First-principles data

With PBEsol, we obtain for Ba5AuZn4 (P4/mmm, no. 123) a bulk modulus K of 27 GPa.
Calculations on Fe3CoPt4Ni4 (Pmm2, no. 25) with EAM (force field) yield a bulk modulus K of 192 GPa.
With r2SCAN, we obtain for CsYbS2 (P6_3/mmc, no. 194) a bulk modulus K of 48 GPa.
Calculations on LiIrSi2O6 (R3, no. 146) with MACE-MPA-0 (machine-learned potential) yield a bulk modulus K of 193 GPa.
With PBEsol, we obtain for HfCr3C2N2 (R-3m, no. 166) (remark: not the ground state) a bulk modulus K of 204 GPa.
With PET-OMat-S (machine-learned potential), we obtain for MnCo2Ni (P4/mmm, no. 123) (remark: not the ground state) a bulk modulus K of 118 GPa.
With PET-OMat-S (machine-learned potential), we obtain for Sc2Ir2Al (Immm, no. 71) a bulk modulus K of 139 GPa.
With PBEsol, we obtain for Sr2LuFeO6 (Fm-3m, no. 225) a bulk modulus K of 159 GPa.
With MACE-MPA-0 (machine-learned potential), we obtain for PbGe5 (P2_1/m, no. 11) a bulk modulus K of 54 GPa.
Calculations on PtRh3Al4 (Im-3m) with MACE-MPA-0 (machine-learned potential) (remark: doubtful: the cell is unstable against strain in DFT) yield a bulk modulus K of 195 GPa.
With MACE-MPA-0 (machine-learned potential), we obtain for TaNi7 (P-6m2, no. 187) a bulk modulus K of 204 GPa.
With PBEsol, we obtain for In2Au2Sn3 (I4/mmm) a bulk modulus K of 64 GPa.
With MACE-MPA-0 (machine-learned potential), we obtain for CaFeOTe (Cmcm) a bulk modulus K of 56 GPa.
With HSE06, we obtain for BaSrCl4 (P4/mmm) a bulk modulus K of 33 GPa.
Calculations on MnSTe (F-43m) with r2SCAN yield a bulk modulus K of 67 GPa.
With HSE06, we obtain for Sc3Ni2Cd (P4/mmm, no. 123) a bulk modulus K of 88 GPa.
With SevenNet-l3i5 (machine-learned potential), we obtain for Ti3MoSe6 (R-3, no. 148) a bulk modulus K of 66 GPa.
Calculations on Cs2N3I (P4/mbm, no. 127) (same cell size and shape as Cs2N3Br) with r2SCAN yield a bulk modulus K of 24 GPa.
With PBEsol, we obtain for CaSnS3 (Pm-3m) (at 12 GPa) a bulk modulus K of 115 GPa.
Calculations on HfCr4Al3 (P4/mmm) with HSE06 (remark: doubtful: it relaxed to a cell whose proportions differ from the given one's by over 8%) yield a bulk modulus K of 85 GPa.
Calculations on L12 Pd3Sn with PET-OMAD-S (machine-learned potential) yield a bulk modulus K of 169 GPa.
With r2SCAN, we obtain for Sc2TeS (P4/mmm) a bulk modulus K of 80 GPa.
With r2SCAN, we obtain for CaCoNiGe2 (I-4m2, no. 119) a bulk modulus K of 96 GPa.
When CuGaS2 (gallite, I-42d) is measured, the bulk modulus is 96 GPa (isothermal, static compression). With SevenNet-0 (machine-learned potential), we obtain for CuGaS2 (F-43m, no. 216) a bulk modulus K of 63 GPa.